Formula, Space group, Theory, Result, measured
Cs₃H₂I₃, "P1̄, #2", r2SCAN+rVV10 shifted to the HSE06 gap, RI (long-wavelength limit) 1.77; high-frequency dielectric constant 3.14; 589 nm refractive index 1.81; long-wavelength birefringence 0.032; birefringence at 589 nm 0.035; Abbe coefficient 26, -
KHSi₂O₅, "Pnma, #62", r2SCAN shifted to the HSE06 gap, RI (long-wavelength limit) 1.51; high-frequency dielectric constant 2.28; 589 nm refractive index 1.52; long-wavelength birefringence 0.037; birefringence at 589 nm 0.038; Abbe coefficient 83, KHSi2O5 (phase not stated): refractive index 1.48
K2NaSbCl6, P21/c, r2SCAN+rVV10 shifted to the HSE06 gap, RI (long-wavelength limit) 1.84; high-frequency dielectric constant 3.40; 589 nm refractive index 1.91; long-wavelength birefringence 0.008; birefringence at 589 nm 0.009; Abbe coefficient 18, -
SrCrTi(PO4)3, R3c, r2SCAN+U shifted to the HSE06 gap, RI (long-wavelength limit) 1.76; high-frequency dielectric constant 3.09; 589 nm refractive index 1.79; long-wavelength birefringence 0.037; birefringence at 589 nm 0.039; Abbe coefficient 29, -
ordered AuBr₀.₂₅Cl₀.₇₅, "Cmm2, #35", r2SCAN+rVV10 shifted to the HSE06 gap, RI (long-wavelength limit) 2.33; high-frequency dielectric constant 5.42; 589 nm refractive index 2.46; long-wavelength birefringence 0.150; birefringence at 589 nm 0.216; Abbe coefficient 13, -
Bi₂Ti₂O₇ (bismuth pyrotitanate), "C2/m, #12", r2SCAN shifted to the HSE06 gap, RI (long-wavelength limit) 2.22; high-frequency dielectric constant 4.94; 589 nm refractive index 2.30; long-wavelength birefringence 0.041; birefringence at 589 nm 0.052; Abbe coefficient 21, -
TlCaCeBr6, P-31c, r2SCAN+U shifted to the HSE06 gap, RI (long-wavelength limit) 1.71; high-frequency dielectric constant 2.92; 589 nm refractive index 1.73; long-wavelength birefringence 0.014; birefringence at 589 nm 0.014; Abbe coefficient 42, -
Ba₂SrGa₂O₆, "I4/mmm, #139", r2SCAN shifted to the HSE06 gap, RI (long-wavelength limit) 1.96; high-frequency dielectric constant 3.84; 589 nm refractive index 2.01; long-wavelength birefringence 0.061; birefringence at 589 nm 0.079; Abbe coefficient 22, -
RbMgCrCl₆, "P312, #149", r2SCAN+U+rVV10 shifted to the HSE06 gap, RI (long-wavelength limit) 1.70; high-frequency dielectric constant 2.88; 589 nm refractive index 1.73; long-wavelength birefringence 0.015; birefringence at 589 nm 0.019; Abbe coefficient 29, -
Cs₃MgZn₂F₉, "P3̄m1, #164", r2SCAN shifted to the HSE06 gap, RI (long-wavelength limit) 1.57; high-frequency dielectric constant 2.46; 589 nm refractive index 1.58; long-wavelength birefringence 0.000; birefringence at 589 nm 0.000; Abbe coefficient 88, -
K₂Na₃TlCl₆, "C2/m, #12", r2SCAN+rVV10 shifted to the HSE06 gap, RI (long-wavelength limit) 1.69; high-frequency dielectric constant 2.86; 589 nm refractive index 1.72; long-wavelength birefringence 0.020; birefringence at 589 nm 0.021; Abbe coefficient 32, -
Fr₂ZrI₆, "Fm3̄m, #225", r2SCAN+rVV10 shifted to the HSE06 gap, RI (long-wavelength limit) 2.13; high-frequency dielectric constant 4.56; 589 nm refractive index 2.32; direct absorption onset at α = 1 μm⁻¹ 2.82 eV; calculated absorption onset energy minus bandgap 0.18 eV; direct absorption onset at α = 10 μm⁻¹ 2.97 eV, -